We ran r²SCAN+rVV10 with HSE06 band edges on an indium antisite on the selenium site in BaIn₂Se₄ in Fddd, No. 70 (Wyckoff site 32h, x = 0.02, y = 0.09, z = 0.75) (remark: further charges may be stable) and found that its transition level above valence band (+3/+2) is 0.39 eV.

When a tellurium antisite on the germanium site in BaGeTeO₆ in P6̄c2, No. 188 is calculated with r²SCAN with HSE06 band edges (remark: further charges may be stable), the transition level above valence band (+2/0) is 3.03 eV and the transition level below conduction band (+2/0) is 1.92 eV.

When oxygen at the fluorine position in ThNF in R3̄m, No. 166 is calculated with r²SCAN with HSE06 band edges, the transition level above valence band (0/-1) is 0.04 eV and the transition level below conduction band (0/-1) is 3.24 eV.

We ran r2SCAN meta-GGA on Cr on W's site in amorphous WO3 (mean over sites) (remark: the same calculation in HSE06 failed its lab check; a learned potential made the glass) and found that its transition level above valence band (-2/-3) is 2.12 eV and its transition level above valence band (-3/-4) is 2.70 eV.

We ran r²SCAN with HSE06 band edges on V vacancy in V2O3(SeO4)2 in C2/c and found that its transition level above valence band (+3/+2) is 1.16 eV and its transition level below conduction band (+3/+2) is 2.57 eV.

When a boron self-interstitial in Al₄B₆O₁₅ in R3, No. 146 is calculated with r²SCAN with HSE06 band edges (remark: further charges may be stable), the transition level above valence band (+3/+1) is 2.76 eV, the transition level below conduction band (+3/+1) is 5.00 eV, the transition level above valence band (+1/0) is 3.86 eV and the transition level below conduction band (+1/0) is 3.90 eV.

We ran HSE06 hybrid DFT on a boron self-interstitial in chalcopyrite CuBS₂ (remark: further charges may be stable) and found that its transition level above valence band (+1/-1) is 1.61 eV and its transition level below conduction band (+1/-1) is 1.16 eV.

We ran HSE06 hybrid DFT on Mg on Na's site in Na2PtSe2 in Cmc21 (site 4a at 0 0.06 0) and found that its transition level above valence band (+1/-1) is 1.66 eV and its transition level below conduction band (+1/-1) is 0.17 eV.

When a selenium self-interstitial in Zn₃Se₂S in Cc, No. 9 is calculated with r²SCAN with HSE06 band edges, the transition level above valence band (+2/+1) is 0.12 eV, the transition level above valence band (+1/0) is 0.54 eV and the transition level below conduction band (+1/0) is 2.14 eV.

When a tin antisite on the zirconium site in Zr₃Sn₂Se₈ in C2/m, No. 12 (Wyckoff position 2a (0, 0, 0)) is calculated with HSE06 hybrid DFT (remark: further charges may be stable), the transition level above valence band (0/-2) is 0.66 eV and the transition level below conduction band (0/-2) is 0.24 eV.

We ran HSE06 hybrid DFT on a vacant magnesium site in Ag₂MgSiS₄ in I4̄, No. 82 (remark: further charges may be stable) and found that its transition level above valence band (+2/0) is 0.16 eV.

When a vacant arsenic site in GeAsSe in C2/m, No. 12 is calculated with DD-RSH-CAM, the transition level above valence band (+1/0) is 0.30 eV, the transition level below conduction band (+1/0) is 0.85 eV, the transition level above valence band (0/-1) is 0.44 eV and the transition level below conduction band (0/-1) is 0.71 eV.

We ran HSE06 hybrid DFT on dysprosium at the copper position in CuNb₃O₈ in P2₁/c, No. 14 (remark: further charges may be stable; 4f levels left out) and found that its transition level above valence band (+2/+1) is 1.31 eV and its transition level below conduction band (+2/+1) is 0.47 eV.

When niobium at the zirconium position in K₂ZrGe₂O₇ in C2/c, No. 15 is calculated with r²SCAN with HSE06 band edges, the transition level above valence band (+1/0) is 4.33 eV, the transition level below conduction band (+1/0) is 1.61 eV, the transition level above valence band (0/-1) is 5.03 eV, the transition level below conduction band (0/-1) is 0.91 eV, the transition level above valence band (-1/-3) is 5.04 eV and the transition level below conduction band (-1/-3) is 0.90 eV.

When a boron self-interstitial in BaB₂Se₄ in Cccm, No. 66 is calculated with r²SCAN+rVV10 with HSE06 band edges (remark: further charges may be stable), the transition level above valence band (+1/-1) is 1.54 eV and the transition level below conduction band (+1/-1) is 1.00 eV.

We ran r²SCAN with HSE06 band edges on interstitial K in zinc-blende GaAs in F-43m and found that its transition level above valence band (+1/0) is 1.35 eV and its transition level below conduction band (+1/0) is 0.01 eV.